Computed values

Calculations on tetragonal VBO<sub>4</sub> (I-4, #82) with DFT-r2SCAN yield a volume of 14.0 Å³ per atom.

Calculations on vacancy-ordered double perovskite Cs<sub>2</sub>HfBr<sub>6</sub> with HSEsol yield a calculated band gap of 4.39 eV.

Calculations on Ba2AsI (R-3m) with DFT-r2SCAN yield a formation energy of -1.76 eV per atom.

Calculations on orthorhombic Cu<sub>2</sub>ZnGa<sub>2</sub>S<sub>5</sub> (C222<sub>1</sub>, #20) with DFT-HSE06 yield a calculated least direct gap of 2.27 eV.

With DFT-r2SCAN, we obtain for trippkeite CuAs<sub>2</sub>O<sub>4</sub> a density of 4.41 g/cm³, an energy above competing phases of -7 meV/atom and a cohesive energy of 4.13 eV/atom. When CuAs2O4 (P42/mbc) is measured, the density is 4.49 g/cm³ (trippkeite, single crystal).

Calculations on monoclinic LiAlO<sub>2</sub> (C2/m, #12) with DFT-r2SCAN yield a formation energy of -2.95 eV per atom. Experiment gives LiAlO2 (phase not stated) a formation enthalpy of -1188.7 kJ/mol (298 K).

With r2SCAN+D4, we obtain for monoclinic NH<sub>4</sub>PBr<sub>4</sub> (P2<sub>1</sub>, #4) a density of 2.73 g/cm³ and an energy above competing phases of 27 meV/atom.

With DFT-r2SCAN, we obtain for Gd2Ru2In (Immm) a formation energy of -0.38 eV per atom.